O vacancy near the interface of SiO$_{2}$ on the polar faces of Al$_{0.25}$Ga$_{0.75}$N, d = 3.6 Å into a-SiO$_{2}$ from the metal-polar (0001) Al$_{0.25}$Ga$_{0.75}$N interface (#1), 2 Si nearest neighbours; HSE06 (remark: one site in one model; this method missed its lab check); +2/+1 trap level above the Al$_{0.25}$Ga$_{0.75}$N valence band edge 2.52 eV; E$_{c}$ − E(+2/+1), Al$_{0.25}$Ga$_{0.75}$N 1.20 eV; +2/+1 CTL referenced to the VBM of amorphous SiO$_{2}$ 3.54 eV; E$_{CBM}$(a-SiO$_{2}$) − ε(+2/+1) 3.94 eV; +1/0 trap level above the Al$_{0.25}$Ga$_{0.75}$N valence band edge 3.02 eV; E$_{c}$ − E(+1/0), Al$_{0.25}$Ga$_{0.75}$N 0.70 eV